Q: What does LDA give for Hf2InC MAX phase (P63/mmc)?
A: The near-Fermi-level density of states (DOS, window half-width ≈ 0.2 eV) is 0.241 states/eV per atom.

Q: What does HSE give for orthorhombic NiSi (Pnma) (uniaxial strain ε = -3% along [001])?
A: The near-Fermi-level density of states (DOS, window half-width ≈ 0.2 eV) is 0.185 states/eV per atom.

Q: What does SCAN give for V2H (C222)?
A: The near-Fermi-level density of states (DOS, window half-width ≈ 0.2 eV) is 0.637 states/eV per atom and the mean carrier speed at the Fermi energy is 3.546 10⁵ m/s.

Q: What does rev-vdW-DF2 give for TaRu3Al2 (Cmmm)?
A: The near-Fermi-level density of states (DOS, window half-width ≈ 0.2 eV) is 0.346 states/eV per atom.